Computed values

We ran r²SCAN on the Ta<sub>Hf</sub> defect in tetragonal Hf<sub>2</sub>Pd<sub>9</sub>Sn (P4/mmm) (1 of 4 replaced) and found that its mean density of states in a window of roughly ±0.4 eV centred on E<sub>F</sub> is 0.293 states/eV per atom.